First-principles data

rev-vdW-DF2 run on (2×1) phase of H-covered Si(001), band of the Si-H stretch of SiH2 bonded to two Si (the higher in wavenumber of 2 such; one mode per cell) at the reacting site before the step H* + H* → H2(g) (with one atom from each of two neighbouring top atoms that aren't dimerised (SiH-H and GeH-H); each site atom also has an outer H), supercell cross-section 2.4 nm² (remark: not checked against measurements) finished: IR intensity per cell from the dynamic dipole normal to the surface = 8.5 km/mol
rev-vdW-DF2 run on (101) surface of α-cristobalite SiO2 with 4.9 OCH3 groups per nm², band of the Si-O stretch of O bonded to C and Si (mixed with the motion of the slab's own bonds; O-C stretch of CH3 bonded to O; 8 modes per cell), supercell cross-section 1.6 nm² (remark: not checked against measurements; less sure, as it couples to atoms that were held) finished: IR intensity per cell from the dynamic dipole normal to the surface = 170 km/mol
PBEsol run on β-Si3N4(0001) with 6.0 NH2 and 6.0 NH per nm², band of the Mo-N stretch of NH2 bonded to Mo (one mode per cell) at the reacting site after the step N-MoF5* + NH3 → N-MoF4(NH2)* + HF (earlier: MoF6 binds at N-H and loses F as HF; one surface proton had also moved), 1.5 nm² cell (remark: not checked against measurements; the product may have lower forms; less sure, as it couples to atoms that were held) finished: IR intensity per cell from the dynamic dipole normal to the surface = 42 km/mol
r²SCAN+rVV10 run on hydroxylated monoclinic HfO2(-111), with 2.3 terminal OH and 2.3 bridging OH per nm², band of the O-H stretch of weakly hydrogen-bonded OH bonded to Hf (the higher in wavenumber of 2 such; one mode per cell) at the reacting site after the step O-H* + HfI4 → O-HfI3* + HI, 1.3 nm² cell (remark: not checked against measurements; the product may have lower forms) finished: IR intensity per cell from the dynamic dipole normal to the surface = 18 km/mol
PBEsol run on Ge(110) surface with all other sites capped by H, band of the antisymmetric deformation of SiH3 bonded to Si (2 modes per cell) at the reacting site after the step Si2H6(g) → Si2H5* + H* (at two bonded surface atoms (bare Ge and bare Ge)), supercell cross-section 1.4 nm² (remark: not checked against measurements; the product may have lower forms) finished: IR intensity per cell from the dynamic dipole normal to the surface = 41 km/mol
PBEsol run on OH-terminated α-Al2O3(0001) with 15.3 bridging OH nm⁻², band of the bend of CH bonded to two C and Hf (mixed with the C-C stretch of CH bonded to two C and Hf; the highest in wavenumber of 8 such; one mode per cell) at the reacting site after the step O-H* + Hf(MeCp)2Me(OMe) → O-Hf(MeCp)2(OMe)* + CH4, supercell cross-section 1.4 nm² (remark: not checked against measurements; the product may have lower forms) finished: IR intensity per cell from the dynamic dipole normal to the surface = 0.2 km/mol
r²SCAN+rVV10 run on AlN(10-10), with one NH2 on each top Al and one H on each top N, band of the antisymmetric deformation of CH3 bonded to C (mixed with the antisymmetric deformation of CH3 bonded to N; scissor of CH2 bonded to C and N; 5 modes per cell) at the reacting site after the step N-H* + Hf(NEtMe)4 → N-Hf(NEtMe)3* + HNEtMe, 0.9 nm² cell (remark: not checked against measurements; noisy force constants; the product may have lower forms) finished: IR intensity per cell from the dynamic dipole normal to the surface = 4.0 km/mol
r²SCAN+rVV10 run on Ru(0001) (clean), band of the skeletal bend at N bonded to two C and two Ru (mixed with the antisymmetric Ru-N stretch of N bonded to two C and two Ru; one mode per cell) at the reacting site after the step Hf(NMe2)4 → Hf(NMe2)3* + NMe2*, supercell cross-section 1.0 nm² (remark: not checked against measurements; the product may have lower forms) finished: IR intensity per cell from the dynamic dipole normal to the surface = 0.0 km/mol
PBEsol run on otherwise H-covered Si0.5Ge0.5(001)-2×1, band of the antisymmetric Si-H stretch of SiH3 bonded to Si (4 modes per cell) at the reacting site after the step Si2H6(g) → SiH3* + SiH3* (at the two atoms of one dimer (bare Si and bare Si)), 2.5 nm² cell (remark: not checked against measurements; the product may have lower forms) finished: IR intensity per cell from the dynamic dipole normal to the surface = 14 km/mol